First-principles data

* alpha-quartz silicon(IV) oxide, (B_{Si} + V_{O}) complex, spin state with total moment 0 μB for defect charge +1 and 1 μB for defect charge 0, metastable form of the defect at charge 0: DD-r²SCAN (remark: from an extrapolated curve; such values missed their lab check) relaxation energy in charge state 0, from the equilibrium geometry of charge state +1 4.13 eV
* monoclinic zirconium(IV) oxide, Os_{Zr} defect, spin state with total moment 1 μB for defect charge -3 and 0 μB for defect charge -4, metastable form of the defect at charge -4: HSE06 hybrid DFT (remark: one charge is never the lowest (negative U); it has rearranged away from the named sites; such values missed their lab check) relaxation energy in charge state -3, from the equilibrium geometry of charge state -4 0.80 eV, Huang–Rhys S of the final charge state -3 after a vertical transition at the geometry of charge state -4 17, energy of the effective phonon mode at charge -3, 1D configuration coordinate for the -3/-4 transition 37 meV, relaxation energy in charge state -4, from the equilibrium geometry of charge state -3 0.72 eV, Huang–Rhys S of the final charge state -4 after a vertical transition at the geometry of charge state -3 16, energy of the effective phonon mode at charge -4, 1D configuration coordinate for the -3/-4 transition 36 meV
* monoclinic HfO2 in P21/c, Tc on Hf's site, net spin 0 μB at charge +3 and 1 μB at charge +2: HSE06 hybrid DFT (remark: such values missed their lab check) relaxation energy in charge state +3, from the equilibrium geometry of charge state +2 0.82 eV, Huang–Rhys S of the final charge state +3 after a vertical transition at the geometry of charge state +2 20, energy of the effective phonon mode at charge +3, 1D configuration coordinate for the +3/+2 transition 32 meV, relaxation energy in charge state +2, from the equilibrium geometry of charge state +3 0.92 eV, Huang–Rhys S of the final charge state +2 after a vertical transition at the geometry of charge state +3 23, energy of the effective phonon mode at charge +2, 1D configuration coordinate for the +3/+2 transition 32 meV
* InGaZnO4 in P2/m, Li on Zn's site, with its cations ordered, net spin 1 μB at charge 0 and 0 μB at charge -1: HISS (remark: from an extrapolated curve; such values missed their lab check) relaxation energy in charge state 0, from the equilibrium geometry of charge state -1 1.58 eV, Huang–Rhys S of the final charge state 0 after a vertical transition at the geometry of charge state -1 53
* diamond cubic Si in Fd-3m, interstitial Ge, net spin 1 μB at charge +1 and 0 μB at charge 0, in a metastable form at charge +1: HSE06 hybrid DFT (remark: one charge is never the lowest (negative U); such values missed their lab check) relaxation energy in charge state +1, from the equilibrium geometry of charge state 0 0.24 eV, Huang–Rhys S of the final charge state +1 after a vertical transition at the geometry of charge state 0 23, energy of the effective phonon mode at charge +1, 1D configuration coordinate for the +1/0 transition 10 meV, relaxation energy in charge state 0, from the equilibrium geometry of charge state +1 0.34 eV, Huang–Rhys S of the final charge state 0 after a vertical transition at the geometry of charge state +1 23, energy of the effective phonon mode at charge 0, 1D configuration coordinate for the +1/0 transition 15 meV
* beta-trisilicon tetranitride, N_{i} defect, spin state with total moment 1 μB for defect charge -2 and 0 μB for defect charge -3, metastable form of the defect at charge -2: HISS (remark: one charge is never the lowest (negative U); an unsure charge correction; such values missed their lab check) relaxation energy in charge state -2, from the equilibrium geometry of charge state -3 1.01 eV, Huang–Rhys S of the final charge state -2 after a vertical transition at the geometry of charge state -3 15, energy of the effective phonon mode at charge -2, 1D configuration coordinate for the -2/-3 transition 60 meV, relaxation energy in charge state -3, from the equilibrium geometry of charge state -2 1.06 eV, Huang–Rhys S of the final charge state -3 after a vertical transition at the geometry of charge state -2 15, energy of the effective phonon mode at charge -3, 1D configuration coordinate for the -2/-3 transition 65 meV
* monoclinic gallium sesquioxide, Ga_{i} defect, overall spin moment 0 μB when the defect charge is +3, 1 μB when it is +2: r2SCAN meta-GGA (remark: one charge is never the lowest (negative U); from an extrapolated curve; such values missed their lab check) relaxation energy in charge state +2, from the equilibrium geometry of charge state +3 1.16 eV, Huang–Rhys S of the final charge state +2 after a vertical transition at the geometry of charge state +3 33
* alpha-aluminum(III) oxide in #167, C_{i} defect, spin state with total moment 1 μB for defect charge +1 and 0 μB for defect charge 0, metastable form of the defect at charge 0: HSE06 hybrid DFT (remark: one charge is never the lowest (negative U); such values missed their lab check) relaxation energy in charge state +1, from the equilibrium geometry of charge state 0 2.21 eV, relaxation energy in charge state 0, from the equilibrium geometry of charge state +1 2.98 eV
* HfSiO4 in I41/amd, vacancy of Si, net spin 2 μB at charge -2 and 1 μB at charge -3: HISS (remark: one charge is never the lowest (negative U); the spin is unsure; such values missed their lab check) relaxation energy in charge state -2, from the equilibrium geometry of charge state -3 1.75 eV, Huang–Rhys S of the final charge state -2 after a vertical transition at the geometry of charge state -3 62, energy of the effective phonon mode at charge -2, 1D configuration coordinate for the -2/-3 transition 25 meV, relaxation energy in charge state -3, from the equilibrium geometry of charge state -2 1.75 eV, Huang–Rhys S of the final charge state -3 after a vertical transition at the geometry of charge state -2 63, energy of the effective phonon mode at charge -3, 1D configuration coordinate for the -2/-3 transition 24 meV
* 3C-SiC in F-43m, vacancy of Si, net spin 1 μB at charge +1 and 0 μB at charge 0: HISS (remark: the same atoms are lower as another defect; may be a broken-symmetry spin state; the spin is unsure; from an extrapolated curve; such values missed their lab check) relaxation energy in charge state +1, from the equilibrium geometry of charge state 0 0.32 eV, Huang–Rhys S of the final charge state +1 after a vertical transition at the geometry of charge state 0 4.7
* aluminium nitride, Hg_{Al} defect, overall spin moment 1 μB when the defect charge is 0, 0 μB when it is -1: DD-r²SCAN (remark: such values missed their lab check) relaxation energy in charge state 0, from the equilibrium geometry of charge state -1 0.61 eV, Huang–Rhys S of the final charge state 0 after a vertical transition at the geometry of charge state -1 18, energy of the effective phonon mode at charge 0, 1D configuration coordinate for the 0/-1 transition 26 meV, relaxation energy in charge state -1, from the equilibrium geometry of charge state 0 0.66 eV, Huang–Rhys S of the final charge state -1 after a vertical transition at the geometry of charge state 0 18, energy of the effective phonon mode at charge -1, 1D configuration coordinate for the 0/-1 transition 28 meV
* germanium, Ag_{Ge} defect, overall spin moment 1 μB when the defect charge is -2, 0 μB when it is -3: HSE06 hybrid DFT (remark: such values missed their lab check) relaxation energy in charge state -2, from the equilibrium geometry of charge state -3 0.09 eV, Huang–Rhys S of the final charge state -2 after a vertical transition at the geometry of charge state -3 8.0, energy of the effective phonon mode at charge -2, 1D configuration coordinate for the -2/-3 transition 11 meV, relaxation energy in charge state -3, from the equilibrium geometry of charge state -2 0.09 eV, Huang–Rhys S of the final charge state -3 after a vertical transition at the geometry of charge state -2 8.5, energy of the effective phonon mode at charge -3, 1D configuration coordinate for the -2/-3 transition 11 meV
* gallium mononitride, Hg_{Ga} defect, overall spin moment 2 μB when the defect charge is +1, 1 μB when it is 0: r2SCAN meta-GGA (remark: one charge would lose its carrier to a band; from an extrapolated curve; such values missed their lab check) relaxation energy in charge state +1, from the equilibrium geometry of charge state 0 0.20 eV, Huang–Rhys S of the final charge state +1 after a vertical transition at the geometry of charge state 0 4.5